We ran PBEsol on InBAl2P4 in Pmm2 and found that its theoretical band gap is 0.48 eV. We ran PBE on rocksalt niobium(III) nitride and found that its density of states within about 0.2 eV of the Fermi level is 0.463 states/eV per atom and its mean Fermi velocity is 8.381 10⁵ m/s. We ran r²SCAN on CdAl4O7 in C2/c (+2.4% axial strain along [100] at fixed cross-section) and found that its energy relative to the unstrained cell is 4.005 meV/atom and its uniaxial stress, positive in tension is 4.742 GPa. When ZrRuN2 in R-3m is calculated with PET-OMat-S (machine-learned potential), the lowest optical phonon at the zone centre (negative if imaginary) is 73.45 cm⁻¹.